MgCoIr (Cmcm)
functional: PBEsol
shear modulus: 72 GPa
Young's modulus: 190 GPa

Ag1 Cu2 Ta1 Te4 (P-42m)
functional: HSE06 with spin-orbit coupling
calculated band gap: 1.5 eV

Ar1 Hg1 Xe34 (P-6m2)
functional: rev-vdW-DF2
density: 3.66 g/cm³
energy above competing phases: 8 meV/atom

K1 Na1 Nb1 O6 Sb1 (R3)
functional: HSE06
calculated band gap: 4.3 eV

Pt3 W1(100) surface (C2/m)
functional: r²SCAN
surface energy: 2.5 J/m²

inverse perovskite Ba3SiO(101) surface
functional: r2SCAN+rVV10
remark: perhaps lowered by a distortion
surface energy: 0.5 J/m²

Al2 S2 Te1(110) surface (I41md)
functional: r²SCAN
remark: on (110), N next to Al, H to S
energy of NH3's fragments side by side in r2SCAN: -1.00 eV

Ni1 Pt2 Sc1 (P4/mmm)
functional: r²SCAN
energy of formation: -0.9 eV per atom

BeTe (beryllium telluride) (P42/mnm)
functional: HSE06
calculated least direct gap: 2.93 eV
experimental value: BeTe (F-43m): smallest direct gap = 4.1 eV (298 K)

Sc1 Se2 Y1(01-12) surface (R3m)
functional: RPBE
adsorption energy of N by RPBE: -1.16 eV

Ca4 Ir2 O4 Sc3 (I4/mmm)
functional: r²SCAN
bulk modulus: 124 GPa

NiMnAl2O6 (R3)
functional: r2SCAN+U
bulk modulus: 233 GPa

TiBe8Ge7P16 (P-4)
functional: r2SCANh
net moment: 0.0 μB per atom

Fe3Pt (Pm-3n), (221) surface
functional: r²SCAN
surface energy: 2.3 J/m²

Ag5 Au1 Bi1 Cs12 Se4 Ta5 Te20 (C2)
functional: r²SCAN
energy of formation: -0.8 eV per atom

Mn1 Ni1 Sn1(001) surface (Cmcm)
functional: r²SCAN
work function: 3.9 eV